{"formula": "MgNiO3", "sg": "P-31c", "xc": "HSE06", "calculated energy gap [eV]": 2.72}
{"formula": "orthorhombic Li2 S4 Si1 Zn1", "sg": "Pmn21", "xc": "HSE06", "calculated energy gap [eV]": 4.15, "observed": "Li2 S4 Si1 Zn1 (orthorhombic): band gap = 3.9 eV"}
{"formula": "orthorhombic Cl2 Cs2 K2 Pd1 Te2", "sg": "Cmmm", "xc": "r2SCAN+rVV10", "calculated energy gap [eV]": 0.93}
{"formula": "Na4W5S20", "sg": "P1", "xc": "HSE06", "calculated energy gap [eV]": 2.24}
{"formula": "tetragonal Cs2 K1 Li2 Se2 Si1", "sg": "P-42m", "xc": "HSE06", "calculated energy gap [eV]": 2.08}
{"formula": "Nd3Cu3Sb4", "sg": "I-43d", "xc": "HSE06", "remark": "4f levels left out", "calculated energy gap [eV]": 0.46}
{"formula": "MgHgS2", "sg": "I-42d", "xc": "HSE06", "calculated energy gap [eV]": 2.30}
{"formula": "monoclinic Li48 Mo1 N1 O22", "sg": "Pm", "xc": "HSE06", "calculated energy gap [eV]": 2.67}
{"formula": "cubic zirconium niobium nitride (Zr5Nb3N8)", "sg": "Im-3m", "xc": "PBEsol", "calculated energy gap [eV]": 0.00}
{"formula": "monoclinic B1 Cu1 S1 Se1", "sg": "Cc", "xc": "r2SCANh", "calculated energy gap [eV]": 2.27}
{"formula": "triclinic barium gallium oxide (Ba3Ga4O9)", "sg": "P-1", "xc": "HSE06", "calculated energy gap [eV]": 4.69}
{"formula": "tetragonal Ag1 Ga1 S4 Si1", "sg": "I-4", "xc": "r2SCAN", "calculated energy gap [eV]": 2.74}
{"formula": "triclinic In1 Mg6 Se7 Te7 Zn7", "sg": "P1", "xc": "HSEsol", "calculated energy gap [eV]": 1.46}
{"formula": "rhombohedral Ca2 Li2 Mg2 Sn2 Te7", "sg": "R-3m", "xc": "HSE06", "calculated energy gap [eV]": 1.01}
{"formula": "hexagonal gallium oxide (Ga2O3)", "sg": "P63/mmc", "xc": "HSE06", "calculated energy gap [eV]": 3.94, "observed": "Ga2O3 (monoclinic, C2/m): band gap = 4.9 eV"}
{"formula": "hexagonal ordered In0.5Ga0.5Te", "sg": "P63mc", "xc": "HSE06", "calculated energy gap [eV]": 0.86}
{"formula": "rhombohedral calcium magnesium tungsten oxide (Ca2MgWO6)", "sg": "R3", "xc": "HSE06", "calculated energy gap [eV]": 4.97}
{"formula": "Cs2K4SeS2", "sg": "P-3m1", "xc": "HSE06", "calculated energy gap [eV]": 2.99}
{"formula": "monoclinic niobium oxide (Nb2O5)", "sg": "C2", "xc": "HSE06", "calculated energy gap [eV]": 3.22, "observed": "Nb2O5 (phase not stated): band gap = 3.4 eV (approximate)"}
{"formula": "monoclinic Al3 Be2 Li3 Mg2 S10", "sg": "P21", "xc": "HSE06", "calculated energy gap [eV]": 5.18}
{"formula": "monoclinic O12 S1 W3", "sg": "P21", "xc": "HSE06+D3", "calculated energy gap [eV]": 2.87}
{"formula": "hexagonal lutetium indium oxide (LuInO3)", "sg": "P63cm", "xc": "HSE06", "calculated energy gap [eV]": 3.34}
{"formula": "LuCuSe2", "sg": "P3m1", "xc": "DD-RSH-CAM with spin-orbit coupling", "calculated energy gap [eV]": 2.26}
{"formula": "orthorhombic potassium niobium nitride (KNbN2)", "sg": "Pna21", "xc": "HSE06", "calculated energy gap [eV]": 2.93}
{"formula": "orthorhombic barium yttrium telluride (BaY2Te4)", "sg": "Pnma", "xc": "HSEsol", "calculated energy gap [eV]": 1.28}
{"formula": "cubic lanthanum copper arsenide (La3Cu3As4)", "sg": "I-43d", "xc": "HSE06", "calculated energy gap [eV]": 0.92}
{"formula": "tetragonal strontium magnesium oxide (SrMgO2)", "sg": "P4/mmm", "xc": "r2SCAN+U", "calculated energy gap [eV]": 1.16}
{"formula": "rhombohedral Hg3 S3 Te1 Zn1", "sg": "R3m", "xc": "r2SCAN", "calculated energy gap [eV]": 0.21}
{"formula": "tetragonal Ag32 F38 In1 Li7 O2", "sg": "P-4", "case": "without spin polarization", "xc": "r2SCAN", "calculated energy gap [eV]": 0.16}
{"formula": "monoclinic sodium calcium gadolinium fluoride (NaCa6GdF16)", "sg": "Cm", "xc": "r2SCAN", "calculated energy gap [eV]": 6.44}
{"formula": "tetragonal As3 Lu3 Mg1 Te1", "sg": "P4/nmm", "xc": "HSE06", "calculated energy gap [eV]": 0.00}
{"formula": "orthorhombic Cd1 Hg1 Se1 Te1", "sg": "I212121", "xc": "r2SCAN+rVV10", "calculated energy gap [eV]": 0.18}